Simulation summary

| Crystal | Symmetry | Functional | Intrinsic coercive electric field Ec [MV/cm] |
|---|---|---|---|
| rhombohedral manganese iron tantalum oxide Mn2FeTaO6 | R3 | a switching path (energies and Berry phases in r²SCAN) | 15.3 |